coherent rutile TiO2/SnO2 multilayer with periodic (001) stacking, 2 and 2 cation planes in turn, stress-free, space group P-421m, the ideal rutile cell's axes a ≤ b by PBEsol on r2SCAN+rVV10 geometries (remark: not checked against measurements) -> average BEC of Ti along a 6.37 e, mean Born charge of titanium in the b direction 6.37 e, mean Z*cc(Ti) 6.29 e, average BEC of Sn along a 4.17 e, mean Born charge of tin in the b direction 4.17 e, mean Z*cc(Sn) 5.41 e
rutile-structured TiO2 with Ti-site co-substitution of 1 Al and 1 V per 16-f.u. supercell, lowest arrangement found, stress-free, space group Cm, the ideal rutile cell's axes a ≤ b by PBEsol on r2SCAN+rVV10 geometries (remark: not checked against measurements) -> average BEC of Ti along a 5.94 e, mean Born charge of titanium in the b direction 5.94 e, mean Z*cc(Ti) 7.33 e, average BEC of V along a 7.11 e, mean Born charge of vanadium in the b direction 7.11 e, mean Z*cc(V) 6.00 e
coherent rutile TiO2/GeO2 multilayer with periodic (001) stacking, 2 and 2 cation planes in turn, stress-free, space group P-421m, the ideal rutile cell's axes a ≤ b by PBEsol on r2SCAN+rVV10 geometries (remark: not checked against measurements) -> average BEC of Ti along a 6.25 e, mean Born charge of titanium in the b direction 6.25 e, mean Z*cc(Ti) 6.44 e, average BEC of Ge along a 4.26 e, mean Born charge of germanium in the b direction 4.26 e, mean Z*cc(Ge) 5.38 e